Q: What does r²SCAN with HSE06 band edges give for In vacancy in InSbO4 [P21/c] (in the growth that favours it most)?
A: The defect formation energy at the valence band maximum (q = -3) is 11.70 eV.

Task: estimate the DFT (r2SCAN) result for a random solid solution of Y1.25Sc0.75O3 [Ia-3].
Answer: mean nearest-neighbor Y–O bond distance 2.27 Å and mean nearest-neighbor Sc–O bond distance 2.16 Å

Task: estimate the hybrid DFT (HSE06) result for a vacancy of Zr next to interstitial H in HfZrO4 [Pc] (an ordered alloy) (remark: the host may rearrange around v_Zr–H_i(+1)).
Answer: magnetic moment (q = +1) 0 μ_B

Q: What does DFT (r2SCAN) give for the (101) surface of La2MoO6 [I-42m] (ending in La over O, from the bulk band edges)?
A: The E_vac − E_VBM is 6.0 eV.

Q: What does DFT (r2SCAN) give for the (0001) surface plane of BaAl(BO3)F2 (barium aluminum borate difluoride) [P-62c] (terminated by F over Ba, from the bulk band edges)?
A: The E_vac − E_VBM is 6.4 eV.

Q: What does DFT (r2SCAN) give for Al migration by the interstitial mechanism in La2O3 [P-3m1] (hexagonal, charge +1) (remark: The lowest form's or the saddle's largest moves, in the smaller cell and then in HSE06, add up to over 0.8 Å, so HSE06's value is less sure)?
A: The E_mig within the (0 0 1) plane is 1.10 eV and the three-dimensional diffusion barrier (upper limit) is 1.84 eV.

Q: What does hybrid DFT (HSE06) give for the C_i–S_C complex in C (carbon) [Fd-3m]?
A: The E_bind (S_C•• + C_i× -> (S_C–C_i)••, isolated defects minus complex) is 1.03 eV and the E_bind (S_C• + C_i× -> (S_C–C_i)•, isolated defects minus complex) is 2.98 eV.

Q: What does r²SCAN+rVV10 give for GaH2P3O10·2H2O [P2/c]?
A: The minimum H–O interatomic distance is 0.97 Å, the minimum P–O interatomic distance is 1.50 Å and the minimum Ga–O interatomic distance is 1.94 Å.